{"formula": "Hf2Si2O5N2 in the amorphous state", "case": "reaction Hf-O + H2 → Hf-H + H-O of one molecule with one Hf-O bond, at one 1.96 Å bond picked for a low transition state, with the attacked Hf bonded to 4 O and 2 N, and the leaving O to 1 Si and 1 Hf at an angle of 131° to the bond, with the molecule beside it, before it reacts", "xc": "r2SCAN+rVV10", "remark": "a learned potential made the glass", "interatomic distance from the attacked Hf center to the leaving-group O [Å]": 1.97, "distance of the molecule's attacking hydrogen atom from the attacked hafnium atom [Å]": 2.29, "H(attacking)–H(transferred) distance [Å]": 0.76, "O(leaving)–H(transferred) distance [Å]": 2.18}
{"formula": "Ni-for-Si substitutional defect at the coincidence heterointerface between C54 TiSi2(001) and Si-terminated 3C-SiC(111)", "case": "a single solute atom per 0.59 nm², 3:7 in-plane cell ratio, misoriented by 10.7°, SiC strained 1.6%/1%, shortest axis taken as a and longest as c", "xc": "r2SCAN", "remark": "this method missed its lab check; an idealized interface, with no sites tried inside the SiC", "Rice-Wang change in work of separation per solute atom, solute on the TiSi2 fracture surface (negative if embrittling) [eV]": 0.03, "W_sep(segregated) − W_sep(clean) per unit area, solute on the TiSi2 fracture surface [J/m2]": 0.01}
{"formula": "reaction Ni(CH2CHCH2)(Cp)* → Ni(Cp)* + CH2CHCH2* on Si-terminated NiSi2(111) precovered with 5.2 H per nm²", "case": "slab area 1.15 × 10⁻¹⁴ cm² per cell", "xc": "rev-vdW-DF2", "remark": "the layer rearranges into a higher form than its reference, and a lower one may exist; DFT didn't follow the whole path", "d(Ni–C) at the transition state for the bond being cleaved [Å]": 2.87, "imaginary frequency of the transition state (magnitude, rigid slab) [1/cm]": 92, "Bader charge on the adsorbate in the transition state (net) [e]": -0.73, "change in forward activation energy on including zero-point energy [eV]": -0.05}
{"formula": "bare Al(111) slab", "case": "O atom (bonded to C and Si; O-C 1.47 Å, O-Si 1.66 Å) of intact adsorbed Si(OEt)4, coverage = 0.91/nm2", "xc": "r2SCAN ΔSCF on r2SCAN+rVV10 geometries", "remark": "its lab check passed, but had no case like this; the hole is probably overscreened in this small cell", "E_B(O 1s) (E_F = 0, calibrated to one experimental line) [eV]": 533.59}
{"formula": "reaction Zr(CH3O)(MeCp)2(CH3)* + H* → Zr(CH3O)(MeCp)2* + CH4* on Al-terminated D023-ZrAl3(110)", "xc": "harmonic transition-state theory on rev-vdW-DF2", "remark": "this method missed its lab check on barriers", "log10 of the forward rate constant in site⁻¹ s⁻¹ at 200 °C and unit coverages": 4.4, "log10 of the forward rate constant in site⁻¹ s⁻¹ at 300 °C and unit coverages": 5.7, "log10 of the forward rate constant in site⁻¹ s⁻¹ at 400 °C and unit coverages": 6.6, "300 °C reverse rate constant per site at unit coverages, log10(k/s⁻¹)": -4.5}
{"formula": "β-gallium sesquioxide", "case": "F substituting for O neighboring a Ga vacancy (FO–VGa), 4 O around the Ga site (mean 1.84 Å) and 3 Ga around the O site (mean 1.91 Å), M = 1 μ_B for charge -1, 0 μ_B for charge -2, charge -2 in its metastable form", "xc": "r2SCAN", "remark": "such barriers missed their lab check, and real ones can be far lower", "classical electron-capture energy barrier from the crossing of the configuration-coordinate curves, initial charge -1 [eV]": 0.05, "Marcus barrier for conduction-band electron capture by the -1 charge state [eV]": 0.10}
{"formula": "fluorinated MgO(111), with 13.1 F per nm²", "case": "reaction Mg(CH3)* + F* → Mg vacancy + MgF(CH3)(g) at a top Mg atom (originally bonded to 3 O and 3 F), periodic surface cell, 1.22 nm² in area", "xc": "HSE06-D3(BJ)//r2SCAN+rVV10", "remark": "not checked against measurements", "desorption energy (E_des) of the etch product [eV]": 6.09}
{"formula": "GaSb (gallium(III) antimonide)", "sg": "F-43m, no. 216", "case": "(110) equi-biaxial tensile straining with free Poisson relaxation perpendicular to the plane", "xc": "r2SCAN", "d(Ga–Sb) of the most stretched bond at biaxial strain ε = 10% [Å]": 2.883, "d(Ga–Sb) of the most stretched bond at biaxial strain ε = 12% [Å]": 2.938, "d(Ga–Sb) of the most stretched bond at biaxial strain ε = 14% [Å]": 2.990, "d(Ga–Sb) of the most stretched bond at biaxial strain ε = 16% [Å]": 3.042, "d(Ga–Sb) of the most stretched bond at biaxial strain ε = 18% [Å]": 3.092}
{"formula": "hydroxylated anatase TiO2(001), with 4.7 terminal OH per nm²", "case": "surface Ti atom (bonded to 5 O, and to O of the adsorbate; 1.6 Å below the adsorbate-free surface's top heavy atom) beside the adsorbed product of the step O-Ti(NMe2)3* + O3 → O-Ti(NMe2)2(NMeCH2-OOOH)* (earlier: Ti(NMe2)4 binds at O-H and loses NMe2 as HNMe2), coverage 0.78 per nm²", "xc": "r2SCAN ΔSCF on r2SCAN+rVV10 geometries", "remark": "its lab check passed, but had no case like this; the real surface's full reconstruction is left out; the product may have lower forms; less sure, as electrons probably drifted into a level that the hole pulls down; less sure for a transition metal in a compound", "Ti 2p3/2 core-level shift with respect to the substrate line [eV]": -0.15, "core-hole screening contribution to the Ti 2p3/2 BE shift relative to the substrate signal [eV]": 0.00}
{"formula": "amorphous phase of In-Ga-Zn-O with 1:2:1 cation stoichiometry", "case": "O atom (bonded to 1 In, 1 Ga and 2 Zn; 3.00 Å from the defect) at an O vacancy holding two H (charge +2; as one H on metal and a hydroxyl; the missing O was bonded to 1 In, 1 Ga and 1 Zn; nearest metals Zn at 1.9 Å, Ga at 2.1 Å, In at 2.9 Å, Ga at 3.3 Å and Ga at 3.3 Å)", "xc": "r2SCAN", "remark": "such values missed their lab check; a learned potential made the glass", "¹⁷O quadrupolar coupling constant C_Q [MHz]": 2.87, "electric-field-gradient (EFG) asymmetry η": 0.79}
{"formula": "second transition state in the aqueous oxidation of the Si-H bond of SiF3-H by peracetic acid with HF", "case": "3 further explicit waters, etchant at 1 mol/L, its parts already together, multistep oxidation; at this point: Si-F forms and H transfer", "xc": "B3LYP-D4/C-PCM", "Si–H distance to the leaving group [Å]": 1.483, "magnitude of the imaginary frequency ν‡ [1/cm]": 227, "Si···F distance for the bond being formed [Å]": 2.091, "angle θ between the incipient bond and the bond to the leaving group (LG) [°]": 82}
{"formula": "gas-phase oxidative addition WCp2 + Cl2 → WCp2Cl2", "xc": "ωB97X-D3(BJ)", "remark": "spin-contaminated", "Δ‡S at 298 K and 1 bar (singlet PES, referenced to separated reactants) [J/(mol K)]": -126.6, "ZPVE term in the enthalpy barrier for the singlet channel with respect to infinitely separated reactants [kJ/mol]": 1.7}
{"formula": "*HCOOH → *HCOO + *H on CO*-precovered Ru(10-15), 8.9 CO* nm⁻²", "case": "slab area 1.35 × 10⁻¹⁴ cm² per cell", "xc": "r2SCAN+rVV10//rev-vdW-DF2", "remark": "not checked against measurements; the layer rearranges into a higher form than its reference, and a lower one may exist; the search may have missed a lower arrangement of the layer", "ΔE_rxn (species adsorbed separately) [eV]": -0.49}
{"formula": "4H-carborundum", "case": "B substituting for C neighboring Mg substituting for Si (BC–MgSi), lowest-energy configuration for each charge state", "xc": "HSE06", "remark": "not checked against measurements", "algebraically smallest eigenvalue of P_ij, the elastic dipole tensor, in the -2 charge state with E_F at the valence-band edge (positive if the crystal expands) [eV]": 15.4, "intermediate principal value of the elastic dipole tensor (positive = expansive) for charge state -2, Fermi level at the VBM [eV]": 19.6, "largest principal elastic dipole component, q = -2, Fermi level referenced to and set at the VBM (positive sign for lattice dilation) [eV]": 19.6}
{"formula": "an α-In2Se3-type monolayer of AlGaSe2Te (Se-Al-Te-Ga-Se from the bottom)", "case": "the polar form is the one with its fourfold metal below, in a form with sixfold metals and the middle anion off-centre, on its own relaxed lattice", "xc": "PBEsol", "remark": "not checked against measurements; rough, as the gap is nearly or fully closed; the gap closes away from the polar form, so it's sensitive to the k-mesh; the polar form is unstable", "ΔE relative to the polar phase [meV per 5-atom cell]": -261.84}
{"formula": "amorphous phase of In-Ga-Zn-O with 1:4:1 cation stoichiometry", "case": "Ga atom (bonded to 4 O; 2.98 Å from the defect) at an O vacancy holding one H (charge -1; as H on metal; the missing O was bonded to 2 Ga and 1 Zn; nearest metals Ga at 1.3 Å, Ga at 1.7 Å, Zn at 2.1 Å, Ga at 3.0 Å and Ga at 3.5 Å)", "xc": "LAK on r2SCAN geometries", "remark": "such values missed their lab check; a learned potential made the glass; metals trap two of the electrons, and in HSE06 such forms are almost never as stable as charge +1", "C_Q(⁷¹Ga) [MHz]": -17.1}